{"formula": "cubic Nb2CrMn", "sg": "Fm-3m, cubic", "case": "neutral vacancy on the Mn sublattice, 32 atoms per supercell, pure elements as reference", "xc": "SevenNet-l3i5 (machine-learned potential)", "formation enthalpy [eV]": 1.5}
{"formula": "cubic LiScPdSn", "sg": "F-43m, cubic", "case": "neutral Sc antisite on the Li site, 32 atoms per supercell, pure elements as reference", "xc": "MACE-MPA-0 (machine-learned potential)", "formation enthalpy [eV]": 0.7}
{"formula": "Ga4AlSb5", "sg": "I-4m2", "case": "neutral Al vacancy, 50-atom cell, from the pure elements", "xc": "r2SCAN", "formation enthalpy [eV]": 2.8}
{"formula": "Hf3S3Se2Te", "case": "neutral S antisite on the Se site (site 1 of 2) in a sheet, 27 atoms per supercell, pure elements as reference", "xc": "PET-OMAD-S (machine-learned potential)", "formation enthalpy [eV]": -0.4}